First-principles data

## Ga3AlP4 [P-43m], Pt on Ga's site, an ordered alloy
DFT-r2SCAN results
remark: this charge state isn't settled
distance from the Pt atom to its nearest neighbour, P (charge +1): 2.31 Å
displacement of the Pt atom from the lattice site (charge +1): 0.20 Å
distance from the Pt atom to its nearest neighbour, P (charge 0): 2.35 Å
displacement of the Pt atom from the lattice site (charge 0): 0.00 Å
distance from the Pt atom to its nearest neighbour, P (charge -1): 2.33 Å
displacement of the Pt atom from the lattice site (charge -1): 0.17 Å